Simulation summary

compound & system & theory & remark & enthalpy at 298 K relative to the separated reactants [kJ/mol] \\
\hline
product complex of the gas-phase ligand exchange Ir(acac)(CO)2 + SiH3N(CH3)2 → Ir(N(CH3)2)(CO)2 + SiH3OC(CH3)(CHC(CH3)(O)) & singlet; acac: acetylacetonate & ωB97M-V//ωB97X-D3(BJ) & not checked against measurements & 69.3 \\
pre-reaction complex of the gas-phase ligand exchange AlCl3 + SiH2I2 → AlCl2I + SiH2ClI & singlet & ωB97M-V//ωB97X-D3(BJ) & not checked against measurements & -44.5 \\